Ca3MgHf3ZrO12(001) surface (P1, triclinic) by r2SCAN → E_surf 1.24 J m⁻²
Cmce Ga(001) on P42/nmc ZrO2(001), fit 3 by r2SCAN+rVV10 → shortest distance across the interface 2.03 Å, interface dipole barrier 0.0830 eV
cubic PrB6(111) grown on rhombohedral YOF(0001) by r2SCAN+rVV10 (remark: this method failed a lab check: work of separation) → work of interfacial separation 0.520 J m⁻²
MoS2 on HfNBr by r2SCAN+rVV10 with HSE06 band edges → electron barrier from HfNBr into MoS2 -0.145 eV